{"compound": "ZnS in the flat-layer P6_3/mmc-type hexagonal structure (planarity imposed), 4.17% of cation sites occupied by Cd", "system": "no applied stress, one SQS realization with cell contents Zn46Cd2S48", "method": "DFT (r2SCAN)", "remark": "not checked against measurements", "energy relative to the wurtzite phase [meV per formula unit]": 340.7}
{"compound": "Ca/Sn co-doped zinc-blende AlN (16.7% Ca and 16.7% Sn, as fractions of cation sites)", "system": "no applied stress, one SQS realization with cell contents Al32Ca8Sn8N48", "method": "DFT-LDA", "remark": "not checked against measurements", "energy relative to the wurtzite phase [meV per formula unit]": 34.7}
{"compound": "layered hexagonal (held flat) AlN with Mg on 25% of the cation sites and Hf on 25% of the cation sites, with the dopants filling whole columns along c", "system": "stress-free, Al24Mg12Hf12N48 cell", "method": "r2SCAN+rVV10", "remark": "not checked against measurements", "energy relative to the wurtzite phase [meV per formula unit]": 51.7}
{"compound": "In/Y co-doped zinc-blende AlN (16.7% In and 16.7% Y, as fractions of cation sites)", "system": "no applied stress, one SQS realization with cell contents Al32In8Y8N48", "method": "DFT (r2SCAN)", "remark": "not checked against measurements", "energy relative to the wurtzite phase [meV per formula unit]": 48.5}
{"compound": "rs-Al0.67Sc0.33N with 8.33 cation% Mg and 8.33 cation% Si", "system": "no applied stress, one SQS realization with cell contents Al24Sc16Si4Mg4N48", "method": "DFT (PBEsol)", "remark": "the same calculation in r2SCAN+rVV10 missed its lab check", "energy relative to the wurtzite phase [meV per formula unit]": 54.2}
{"compound": "Ca-doped AlN in the planar-constrained layered hexagonal phase (6.25% cation substitution, compensating vacancies at 2.08% of N sites)", "system": "no applied stress, one SQS realization with cell contents Al45Ca3N47", "method": "HSE06 on r2SCAN+rVV10 geometries", "remark": "not checked against measurements", "energy relative to the wurtzite phase [meV per formula unit]": 179.7}
{"compound": "layered hexagonal ZnO alloyed with Li and Ga (25% and 25% of the cation sublattice, respectively), flat layers imposed", "system": "no applied stress, one SQS realization with cell contents Zn24Li12Ga12O48", "method": "HSE06 on r2SCAN+rVV10 geometries", "remark": "not checked against measurements", "energy relative to the wurtzite phase [meV per formula unit]": 86.9}
{"compound": "Ca/Zr co-doped zinc-blende Al0.75Sc0.25N (8.33% Ca and 8.33% Zr, as fractions of cation sites)", "system": "no applied stress, one SQS realization with cell contents Al28Sc12Zr4Ca4N48", "method": "DFT (PBEsol)", "remark": "not checked against measurements", "energy relative to the wurtzite phase [meV per formula unit]": 118.2}
{"compound": "magnesium-doped zinc blende BeO, 8.33 at.% on the cation sublattice", "system": "no applied stress, one SQS realization with cell contents Be44Mg4O48", "method": "DFT (PBEsol)", "remark": "not checked against measurements", "energy relative to the wurtzite phase [meV per formula unit]": 20.9}
{"compound": "Ca/Sn co-doped zinc-blende AlN (12.5% Ca and 12.5% Sn, as fractions of cation sites)", "system": "no applied stress, one SQS realization with cell contents Al36Ca6Sn6N48", "method": "r2SCAN+rVV10", "remark": "not checked against measurements", "energy relative to the wurtzite phase [meV per formula unit]": 39.3}
{"compound": "zincblende ZnO with 8.33% Al and 4.17% charge-compensating vacancies on the cation sublattice", "system": "no applied stress, one SQS realization with cell contents Zn42Al4O48", "method": "HSE06 on r2SCAN+rVV10 geometries", "remark": "not checked against measurements", "energy relative to the wurtzite phase [meV per formula unit]": 27.9}
{"compound": "rs-Al0.67Sc0.33N with 4.17 cation% Mg and 4.17 cation% Si", "system": "no applied stress, one SQS realization with cell contents Al28Sc16Si2Mg2N48", "method": "DFT (r2SCAN)", "remark": "the same calculation in r2SCAN+rVV10 missed its lab check", "energy relative to the wurtzite phase [meV per formula unit]": 157.2}
{"compound": "rs-AlN with 12.5 cation% Be and 12.5 cation% Ti", "system": "no applied stress, one SQS realization with cell contents Al36Be6Ti6N48", "method": "DFT (PBEsol)", "remark": "the same calculation in r2SCAN+rVV10 missed its lab check", "energy relative to the wurtzite phase [meV per formula unit]": 144.4}
{"compound": "layered hexagonal AlN alloyed with Mg and Sn (25% and 25% of the cation sublattice, respectively), flat layers imposed", "system": "no applied stress, one SQS realization with cell contents Al24Mg12Sn12N48", "method": "DFT (PBEsol)", "remark": "not checked against measurements", "energy relative to the wurtzite phase [meV per formula unit]": 181.2}
{"compound": "zincblende Zn0.67Mg0.33O with 4.17% Ga and 2.08% charge-compensating vacancies on the cation sublattice", "system": "no applied stress, one SQS realization with cell contents Zn29Mg16Ga2O48", "method": "DFT-LDA", "remark": "not checked against measurements", "energy relative to the wurtzite phase [meV per formula unit]": 30.9}
{"compound": "zinc blende Al0.75Sc0.25N with C on 2.08% of the anion sites and O on 2.08% of the anion sites", "system": "no applied stress, one SQS realization with cell contents Al36Sc12CN46O", "method": "DFT-LDA", "remark": "not checked against measurements", "energy relative to the wurtzite phase [meV per formula unit]": 104.0}
{"compound": "yttrium-doped zinc blende AlN, 25 at.% on the cation sublattice", "system": "no applied stress, one SQS realization with cell contents Al36Y12N48", "method": "DFT-LDA", "remark": "not checked against measurements", "energy relative to the wurtzite phase [meV per formula unit]": 20.3}
{"compound": "rs-GaN with 12.5 cation% Zn and 12.5 cation% Ge", "system": "no applied stress, one SQS realization with cell contents Ga36Zn6Ge6N48", "method": "DFT (PBEsol)", "remark": "the same calculation in r2SCAN+rVV10 missed its lab check", "energy relative to the wurtzite phase [meV per formula unit]": 777.7}
{"compound": "layered hexagonal Al0.75Sc0.25N alloyed with Mg and Si (2.08% and 2.08% of the cation sublattice, respectively), flat layers imposed", "system": "no applied stress, one SQS realization with cell contents Al34Sc12SiMgN48", "method": "DFT (PBEsol)", "remark": "not checked against measurements", "energy relative to the wurtzite phase [meV per formula unit]": 76.5}
{"compound": "layered hexagonal (held flat) AlN with Li on 12.5% of the cation sites and V on 12.5% of the cation sites", "system": "stress-free, one quasi-random Al36Li6V6N48 cell", "method": "HSE06 on r2SCAN+rVV10 geometries", "remark": "not checked against measurements; a structure wasn't relaxed in its final electronic state; a structure has almost no gap, so the k-mesh may be too coarse; sensitive to the k-mesh or electronic state", "energy relative to the wurtzite phase [meV per formula unit]": 61.5}
{"compound": "rock-salt phase of Al0.75Sc0.25N containing 8.33 at.% Si (cation basis) and 8.33 at.% C (anion basis)", "system": "no applied stress, one SQS realization with cell contents Al32Sc12Si4C4N44", "method": "DFT-LDA", "remark": "the same calculation in r2SCAN+rVV10 missed its lab check", "energy relative to the wurtzite phase [meV per formula unit]": 150.1}
{"compound": "rs-AlN with 8.33 cation% In and 8.33 cation% Lu", "system": "no applied stress, one SQS realization with cell contents Al40In4Lu4N48", "method": "DFT (PBEsol)", "remark": "the same calculation in r2SCAN+rVV10 missed its lab check", "energy relative to the wurtzite phase [meV per formula unit]": 295.8}
{"compound": "zinc blende GaN with Sr on 16.7% of the cation sites and Ge on 16.7% of the cation sites", "system": "stress-free, one quasi-random Ga32Sr8Ge8N48 cell", "method": "r2SCAN+rVV10", "remark": "not checked against measurements", "energy relative to the wurtzite phase [meV per formula unit]": 44.0}
{"compound": "rs-AlN with 8.33 cation% Be and 8.33 cation% Sn", "system": "no applied stress, one SQS realization with cell contents Al40Be4Sn4N48", "method": "DFT-LDA", "remark": "the same calculation in r2SCAN+rVV10 missed its lab check", "energy relative to the wurtzite phase [meV per formula unit]": 276.5}